* ordered Sn0.5Si0.5S0.5Te0.75Se0.75, two-dimensional structure: PET-OMat-S (machine-learned potential) energy of mixing from SnSiSSe3 and SnSiSTe3 as such sheets 8.958 meV/atom